DFT results

Q: What does HSE06 on r²SCAN+rVV10 geometries give for wurtzite Al0.67Sc0.33N co-doped with Zn on 8.33% of cation sites and O on 8.33% of anion sites (unstressed, one Al28Sc16Zn4N44O4 SQS, +P to −P along the lowest unconstrained path located, 48 f.u. switched) (remark: not checked against measurements)?
A: The energy barrier to polarisation reversal, ΔEb is 58.0 meV per formula unit.

Q: What does HSE06 ΔSCF on r²SCAN+rVV10 geometries give for an Al atom (in C4H10AlO; bonded to O and C, and to 2 N of the surface) of the adsorbed product of the step N-H* + AlMe2(OiPr) → N-AlMe(OiPr)* + CH4 on α-cristobalite SiO2(101) slab carrying 4.9 NH2 per nm² of surface (surface coverage 0.61 nm⁻²) (remark: its lab check passed, but had no case like this; one of several forms of this termination; the surface is metastable, as it has a lower form; its calibration, in a metal, may not carry over; the product may have lower forms)?
A: The EB(Al 2p3/2) (adsorbate-free surface E_vac = 0, calibrated to one experimental line) is 77.54 eV.

Q: What does HSE06 give for an O vacancy near the interface of amorphous Al2O3 on ZnO(11-20) (5.3 Å into the amorphous Al2O3 from interface 2, at a site bonded to 3 Al) (remark: one site in one model; a nearby site is lower; a lower state of another sort isn't counted; not converged with the cell's size; a lower structure may be missing; this method missed its lab check)?
A: The U_eff (q = +1) is -1.98 eV.

Task: estimate the r2SCAN result for In_{Cd}-Cl_{Te} in CdTe (charge 0, C3v symmetry, local vibrational mode: the only one, 2-fold degenerate) (remark: may lie within the host's longitudinal optical band).
Answer: ³⁵Cl→³⁷Cl isotope shift of the harmonic frequency at the defect's Cl -0.8 cm^-1

Task: estimate the BEEF-vdW on rev-vdW-DF2 geometries result for an ordered monolayer of the carboxylic acid C9H18O2 (R-COOH → RCOO* + H*, R = octyl, H* on a surface anion) on bare rutile GeO2(110) (remark: not checked against measurements; sensitive to the slab's thickness; a small difference, which magnifies errors; at one density or more, protons moved, so the layer isn't quite the equation's product).
Answer: differential reaction energy per molecule from 3.74 to 4.20 molecules/nm² (negative = favorable) 1.4 eV

Q: What does PBEsol ΔSCF on r²SCAN+rVV10 geometries give for an N atom (bonded to 2 H and C, and to Si of the surface) of intact adsorbed aniline on (100)-oriented Si0.5Ge0.5 with a bare surface (tilted dimers, p(2×2) superstructure) (surface coverage 0.82 nm⁻²) (remark: one random arrangement of the alloy)?
A: The EB(N 1s) (adsorbate-free surface E_vac = 0, calibrated to one experimental line) is 406.21 eV.

Q: What does r²SCAN+rVV10 give for diamond(111), with one H on each top C atom, after replacing 9.1 H per nm² by F (lateral cell area of 0.88 nm²)?
A: The mean net atomic charge (Bader) of added F with 1 C neighbours is -0.65 e and the ⟨d(F–C)⟩ for added F bonded to 1 C is 1.395 Å.

Q: What does HSE06 give for Mn_{Al} in corundum (Al2O3) (charge +1, spin 3/2, about C3 symmetry, nucleus: Al with 6 O at 1.84 to 2.02 Å, 3.57 Å from the atom with the most spin, mean of 3 alike) (remark: the isotropic part lacks core polarization)?
A: The ²⁷Al Fermi contact coupling A_iso is 1.53 MHz and the ²⁷Al anisotropic hyperfine constant b (A∥ = a + 2b) is 0.56 MHz.